When a H dopant on an O site (H_O) in tetragonal perovskite BaO₃Ti (on the 1b site with 2 Ti neighbours at a mean 2.05 Å) is calculated with HSE (remark: the perfect host is probably unstable at 0 K; a further charge may be stable; this method missed its lab check), the highest stable charge is 1 e and the lowest stable charge is 0.00 e.
We ran r²SCAN with HSE06 band edges on interstitial Cr in ZnInGaO4 in R3m (remark: a lower state may be missing; a charge may not be stable; the carriers may be the host's own; the guest may have taken a host atom's site; a further charge may be stable) and found that its highest stable charge is 5 e.
When an As dopant on a Si site (As_Si) in 4H-CSi (on the 2a site with 4 C neighbours at a mean 1.88 Å) is calculated with DD-RSH-CAM (remark: this method missed its lab check), the highest stable charge is 1 e and the lowest stable charge is 0.00 e.
When Sb on Sc's site in ScAl7N8 in Cm (an ordered alloy) is calculated with HSE (remark: a further charge may be stable), the highest stable charge is 2 e and the lowest stable charge is -2 e.
When Cl in an interstitial position (Clᵢ) in 2H-MoSe₂ in P6₃/mmc, no. 194 is calculated with HSE (remark: a lower state may be missing; this method missed its lab check), the highest stable charge is 1 e and the lowest stable charge is -1 e.
When Cu in an interstitial position (Cuᵢ) in rhombohedral InSe is calculated with HSE (remark: a lower state may be missing; this method missed its lab check), the highest stable charge is 1 e and the lowest stable charge is 0.00 e.
When Ta in an interstitial position (Taᵢ) in sinoite (N₂OSi₂) is calculated with DD-RSH-CAM (remark: a lower state may be missing; the carriers may be the host's own; a charge may not be stable; this method missed its lab check), the highest stable charge is 4 e.
When interstitial Au in α-Al2O3 in R-3c is calculated with DD-RSH-CAM (remark: a lower state may be missing; the carriers may be the host's own; a charge may not be stable; a further charge may be stable; the guest may have taken a host atom's site; this method missed its lab check), the highest stable charge is 5 e.
We ran r²SCAN with HSE06 band edges on a Sn dopant on a Nb site (Sn_Nb) in B-Nb₂O₅ in C2/c, no. 15 (remark: this method missed its lab check) and found that its highest stable charge is 1 e and its lowest stable charge is -1 e.
We ran DD-RSH-CAM on a Rh dopant on a Ga site (Rh_Ga) in AsGa and found that its highest stable charge is 1 e.
When a Cl dopant on a C site (Cl_C) in B₄C in Cm, no. 8 (on the 2a site with 4 B neighbours at a mean 1.56 Å) is calculated with HSE, the highest stable charge is 3 e.
When Fe on Ge's site in diamond-cubic Ge in Fd-3m is calculated with HSE (remark: a further charge may be stable; this method missed its lab check), the highest stable charge is 0.00 e.